First-principles data

Task: estimate the DFT-r2SCAN result for MoAgNi2 in I4/mmm.
Answer: E_form 0.3 eV per atom